Calculations on H_i near the o-HfO2(100)/a-SiO2 interface (0.9 Å deep in the amorphous SiO2 measured from interface #1, number of bonds: 1 to O for charge +1 e, 1 to Si for charge -1 e) with HISS (remark: one site in one model; the same calculation in HSE06 missed its lab check) yield a transition level above valence band of orthorhombic HfO2 (+1/-1) of 4.70 eV.